Calculated properties

InGaZnO4 in the amorphous phase, O atom (of a hydroxyl; neighbours Zn at 2.03 Å (which has 4 O), In at 2.19 Å (5 O), Zn at 2.42 Å (5 O); H at 0.977 Å; 0.98 Å from the defect) at interstitial H (charge +1; as a hydroxyl; nearest metals Ga at 2.3 Å, Zn at 2.5 Å, Zn at 2.5 Å, In at 2.6 Å and Zn at 2.7 Å)
functional: r2SCAN with a full core hole
remark: such values missed their lab check; a learned potential made the glass
E_onset(with defect) − E_onset(without defect) for the same atom's O K-edge absorption: 2.24 eV
change in oxygen K-edge X-ray absorption centroid energy from that of the same atom without the defect: 0.76 eV